[r2SCAN] NiIrIn3 (space group P21/m), (201) surface (remark: on (201), S next to Ir, H to Ni): barrier to splitting adsorbed H2S in r2SCAN = 0.38 eV, transition-state energy for splitting H2S in r2SCAN = -0.43 eV